| formula | symmetry | system | method | result |
|---|---|---|---|---|
| HgCd3Te4 | I-42m | neutral Cd vacancy, Cd-rich | r2SCAN+rVV10 | E<sub>form</sub> 2.42 eV |
| V<sub>2</sub>PbO<sub>7</sub> | P2<sub>1</sub>/c | - | r2SCAN+U | volume per atom 18.8 Å3/atom |